Computed values

- AgCuBr6 (space group P-1): r2SCAN+rVV10 shifted to the HSE06 gap calculated E_onset − Eg 0.10 eV, direct absorption onset at α = 10 μm⁻¹ 1.22 eV, maximum theoretical PV efficiency for a 0.5-micrometer-thick absorber (direct absorption only) 29.7 %
- Rb4V6O24Te3 (space group R-3c): DFT-r2SCAN average electron effective mass 34.00 m₀
- AgK3F7 (space group Cm): DFT-r2SCAN Curie-Weiss temperature θCW 0.11 K
- Al2Pt8Zr (space group Immm): DFT-r2SCAN shortest Pt–Al distance 2.54 Å, shortest Zr–Pt distance 2.72 Å